gaseous InMe2(NHtBu)⁻, doublet, anion of: (tert-butylamido)dimethylindium / ωB97X-D3(BJ) / zero-point energy: 5.616 eV
alpha-quartz SiO2 (space group P3221, no. 154), Si_i center, in its lowest form at each charge / HSE06 (remark: a doubtful state; the supercell may bias an open shell's anisotropy; depends on the cell's size; not checked against measurements) / lowest principal value of the elastic dipole (positive if it expands the crystal) (charge +1, Fermi level at the valence band top): -5.9 eV / middle principal value of the elastic dipole (positive if it expands the crystal) (charge +1, Fermi level at the valence band top): 7.4 eV / highest principal value of the elastic dipole (positive if it expands the crystal) (charge +1, Fermi level at the valence band top): 17.9 eV
monoclinic HfO2, Ta_i center, charge +2, spin 1/2, about C1 symmetry, nucleus: O with 4 Hf at 2.15 to 2.46 Å, 1 Ta at 2.39 Å and 1 O at 2.41 Å, 2.39 Å from the atom with the most spin / HSE06 / net p spin on the atom (in its PAW sphere): 0.001 electrons
Σ13 (31-40)[0001] symmetric tilt grain boundary in hcp Zr / LAK + Landauer transport (remark: the same calculation in r2SCAN missed its lab check; may depend on the cell's size) / specific resistance: 3.13 fΩ m² / mean electron reflection probability: 59.6 % / Landauer conductance per area: 0.1902 ×10¹⁵ S/m²
reaction TaCl5(C2H4)(g) + e⁻ → TaCl4(C2H4)(g) + Cl⁻(g) / PBE0-D3(BJ)//ωB97X-D3(BJ) (remark: not checked against measurements) / thermochemical threshold energy at 0 K: -0.13 eV
electron-induced loss of a singly charged hydrogen cation from gas-phase SiH3(OH) leaving neutral SiH2(OH) and 2 free electrons / PBE0-D3(BJ)//ωB97X-D3(BJ) (remark: not checked against measurements) / thermochemical threshold energy at 0 K: 17.36 eV
Al (space group Fm-3m), Li on Al's site at the coherent twin boundary on (111) / RPBE on rescaled r2SCAN geometries (VASP) (remark: not checked against measurements) / segregation energy (on the site nearest the fault plane, negative if bound): 0.041 eV / segregation energy (on the lowest site near the fault, negative if bound): -0.024 eV
gaseous Ta(CF3)Cl3, name: trichloro(trifluoromethyl)tantalum / ωB97M-V//ωB97X-D3(BJ) (remark: not checked against measurements) / adiabatic electron affinity: 2.34 eV
amorphous InGaZnO4 (cooled at 270 K/ps), Zn atom (bonded to 5 O; to 4 O without the defect; 3.52 Å from the defect) at an O vacancy (charge +2; the missing O was bonded to 1 In, 1 Ga and 1 Zn; nearest metals Zn at 1.7 Å, In at 2.1 Å, Ga at 2.9 Å, Zn at 3.2 Å and Zn at 3.5 Å) / LAK on r2SCAN geometries (remark: such values missed their lab check; a learned potential made the glass; includes a lasting rearrangement of the glass) / quadrupole coupling C_Q of ⁶⁷Zn: 21.9 MHz
free-standing (010) slab of antipolar orthorhombic (Pbca) Hf0.5Zr0.5O2 with 8 cation layers, indexed on a 10.0 × 5.2 × 5.1 Å cell, Hf and Zr in alternate planes, bare / r2SCAN+rVV10 (remark: not checked against measurements) / mean bond length in cation layer 7 (counted from the face with the higher vacuum level): 2.132 Å / mean bond length in cation layer 8 (counted from the face with the higher vacuum level): 2.063 Å
CCHCHCHCCHC* → CCHCHCHC* + CHC* on Ir(111) / harmonic transition-state theory on optB88-vdW//rev-vdW-DF2 (remark: the same calculation in rev-vdW-DF2 missed its lab check on barriers) / log10 of the forward rate constant in s⁻¹ (200 °C): -1.4 / log10 of the forward rate constant in s⁻¹ (300 °C): 1.4 / log10 of the forward rate constant in s⁻¹ (400 °C): 3.4 / log10 of the backward rate constant in s⁻¹ (300 °C, per site at unit coverages): 1.5
amorphous In-Zn oxide (In:Zn = 1:5), O atom (bonded to 2 In and 1 Zn; to 3 In and 1 Zn without the defect; 2.91 Å from the defect) at an O vacancy (charge +2; the missing O was bonded to 3 In and 2 Zn; nearest metals In at 2.5 Å, In at 2.5 Å, Zn at 2.5 Å, In at 2.6 Å and Zn at 2.7 Å) / LAK on r2SCAN geometries (remark: such values missed their lab check; a learned potential made the glass; the sign means little, as η is near 1) / quadrupole coupling C_Q of ¹⁷O: -4.39 MHz